First-principles data

Compound, Space group, System, Functional, Remark, Result
SnBi2Sb2Te7, P3m1, -, PBE0@PBE, "doubtful: the step to a band edge, which was taken from another method's bands, may not hold here", calculated lowest direct band-gap energy E_dir 0.777 eV
Sc3In2N5, I4/mmm, -, PET-OMat-S (machine-learned potential), without LO-TO splitting, ω_max(Γ) 606 1/cm
HgSiNSb, P3m1, -, DFT (PBE), -, V/N 22.3 A^3/atom
Pb3Sn3S5Se, Cm, under biaxial strain of -3% in the (001) plane, PET-OMat-S (machine-learned potential), "doubtful: the cells may differ in a second way, such as a distortion that only some of them made, so their differences needn't come from the stated change", energy relative to the unstrained structure 8.926 meV atom⁻¹